DFT results

Task: estimate the DFT-r2SCAN result for interstitial H in amorphous Sn-Zn-O with an Sn/Zn atomic ratio of 1/2 (154-atom supercell, sample 2, EF at the CBM, referenced to ½H₂) (remark: a learned potential made the glass; the activation energy is too high, to judge by measurements on In-Ga-Zn oxides).
Answer: E_f + Em (lowest formation energy, long-range migration barrier), q = +1 -0.13 eV

Task: estimate the HSE06 (relaxed in HSE06) result for interstitial H in amorphous In2O3 (in cells of 150 atoms) (150-atom supercell, sample 1, EF at the CBM, referenced to ½H₂) (remark: a learned potential made the glass; the activation energy is too high, to judge by measurements on In-Ga-Zn oxides).
Answer: E_f + Em (lowest formation energy, long-range migration barrier), q = +1 -0.41 eV

Q: What does DD-PBE0 give for H interstitial in 2:1:1 (In:Ga:Zn) amorphous In-Ga-Zn oxide (171-atom supercell, sample 5, EF at the CBM, referenced to ½H₂) (remark: a learned potential made the glass; the activation energy is too high, to judge by measurements)?
A: The E_f + Em (lowest formation energy, long-range migration barrier), q = +1 is 0.51 eV.

Task: estimate the DFT-HSE06 result for interstitial H in amorphous In-Ga-O with an In/Ga atomic ratio of 1/1 (180-atom supercell, sample 2, EF at the CBM, referenced to ½H₂) (remark: a learned potential made the glass; the activation energy is too high, to judge by measurements).
Answer: E_f + Em (lowest formation energy, long-range migration barrier), q = +1 0.22 eV